DFT results

GaAl4P5 (space group I-4m2, No. 119) by DFT-PBE -> calculated E_g 1.63 eV
Cu3NbTe2S2 (space group Cmm2, No. 35) by hybrid DFT (HSE06) -> calculated E_g 1.75 eV
HfZr4N5 (space group I4/m, No. 87) by revPBE -> calculated E_g 0.00 eV
hafnium germanate (space group P-4m2, No. 115), at the lattice parameters of HfZrO4 by DFT-PBEsol -> calculated E_g 0.23 eV
ZrGe2N4 (space group R3m, No. 160), ε_[0001] = -1.5%, uniaxial by hybrid DFT (HSE06) -> calculated E_g 2.23 eV
Al3PAs2 (space group P3m1, No. 156), (0001) in-plane biaxial strain of +1%, no out-of-plane cell relaxation by DFT (LDA) -> calculated E_g 1.35 eV
CsLiMoSe4 (space group F-43m) by r2SCAN0 -> calculated E_g 2.55 eV
HgZnCl4, two-dimensional crystal, +0.75% in-plane uniaxial strain perpendicular to the shortest lattice vector by HSE06@PBE -> calculated E_g 3.81 eV